First-principles data

When the (1 0 0) surface of orthorhombic Mg₂HgSeTe₂ [Imm2] (9.0 Å film) is calculated with PBEsol+D3 (remark: doubtful: it includes the strain energy of another functional's geometry), the surface energy is 0.47 J/m². When the neutral hydrogen interstitial (Hᵢ) in hexagonal Ga₃Mg [P6₃/mmc] (24-atom cell, Mg-rich) is calculated with PET-MAD-S 1.6 (machine-learned potential), the formation energy is 0.42 eV.